Computed values

Pt3SSe3Te2 (P1), I substituting for Te (site 1 of 2), 1 in 8 by DFT (PBEsol) -> density of states within about 0.4 eV of the Fermi energy 0.343 states/eV per atom